DFT results

WMoSi4 (tungsten molybdenum silicide) (C2/m, #12), (100) surface, film 11.7 angstroms in thickness; DFT-PBEsol; specific surface energy: 2.72 J m⁻²
zinc-blende CdSe(110) slab (F-43m, #216), film 8.7 angstroms in thickness; PET-MAD-S 1.6 (machine-learned potential); specific surface energy: 0.35 J m⁻²
Co-Cu-Al compound Co3Cu3Al2 (R-3m, #166), (10-10) surface, film 5.8 angstroms in thickness; EAM (force field); specific surface energy: 1.75 J m⁻²
ZnNiTe2 (P-3m1), (10-10) surface, 7.3 Å film; DFT-r2SCAN (remark: doubtful: it includes the strain energy of another functional's geometry); specific surface energy: 0.18 J m⁻²